{"formula": "Rh2Mn2S5", "sg": "P3m1, trigonal", "xc": "r²SCAN+U", "energy of formation [eV per atom]": -0.81}
{"formula": "TaTiTbN4", "sg": "P21/c, monoclinic", "xc": "r²SCAN", "energy of formation [eV per atom]": -1.65}